Calculated properties

Q: What does HSE06 on r²SCAN geometries give for a Ga atom (bonded to 5 O; to 4 O without the defect; 3.34 Å from the defect) at an O vacancy holding one H (charge +1; as H on metal; the missing O was bonded to 1 In, 1 Ga and 2 Zn; nearest metals Ga at 1.9 Å, In at 2.3 Å, Zn at 2.6 Å, Zn at 3.1 Å and In at 3.6 Å) in glassy InGaZnO4 (remark: such values missed their lab check; a learned potential made the glass; includes a lasting rearrangement of the glass)?
A: The quadrupole interaction constant C_Q of the ⁷¹Ga nucleus is 8.3 MHz.